Calculated properties

(110)-oriented Fr2Te3 surface [Cmc21], film 6.9 angstroms in thickness | HSE12 | theoretical Eg^dir: 2.228 eV
Ti4Pt4GeSi3 [I-42m], neutral antisite Ti on the Pt sublattice, 24-atom supercell | r2SCAN+D3(BJ) | theoretical energy separation between the highest filled and lowest empty states: 0.000 eV
Ni31Si12 [P321], neutral Si vacancy (site 5 of 5), 43-atom cell | HSE | density of states within about 0.4 eV of the Fermi energy: 0.412 states/eV per atom
LaPtPdIn [R3m] | GGA-PBEsol | incompressibility: 91 GPa
Hf3In4 [P4/mbm], (100) surface, 15.2 Å film | DFT-LDA | density of states within about 0.2 eV of the Fermi energy: 1.001 states/eV per atom
(100)-oriented Mg2CdZn2Se5 surface [Imm2], film 8.2 angstroms in thickness | r²SCAN | IP: 6.18 eV
SrFeO2Cl [C2/m], neutral vacancy on the Fe sublattice, 30-atom supercell | r2SCAN+rVV10 (remark: not the ground state) | total spin magnetic moment of the cell: 22 μB | largest local spin magnetic moment μ_spin: 3.819 μB
MgSn7O8 [Amm2], sheet, 1 layer | r2SCAN+D3(BJ) (remark: doubtful) | E_vac − E_CBM: 2.35 eV
Zr2Ti3NbN6 [Pm], neutral Zr-on-Ti antisite (site 1 of 3), 24-atom cell, from the pure elements | rev-vdW-DF2 (remark: doubtful: it includes the strain energy of another functional's geometry) | E_form: 0.04 eV
SnGe2Si2 [C2/m] | HSE | E_f: 0.07 eV/atom
Zr6C5 [C2/m], neutral vacancy on the C sublattice (site 1 of 3), 33-atom supercell | r²SCAN | density of states within about 0.4 eV of the Fermi energy: 0.299 states/eV per atom
monoclinic RuP4 | PET-MAD-S 1.6 (machine-learned potential) | E_f: -0.51 eV/atom